DFT results

RPBE//rev-vdW-DF2 gives the reaction CH2C(C)CH* → CH2CC* + CH* on Ru(0001) an E$_a$ from the adsorbed reactant of 0.66 eV.